Computed values

| formula | case | functional | remark | segregation energy, E_seg = E(segregated) − E(most stable site in bulk Mo) [eV] |
|---|---|---|---|---|
| interstitial C at the asymmetric 48.9° grain boundary (1 -4 0)/(-10 -2 7) (Σ51) in bcc Mo | site ranked 117 of 123 from the most stable by a learned potential, 0.81 solute atoms per nm² | DFT (PBEsol) | not checked against measurements | -0.08 |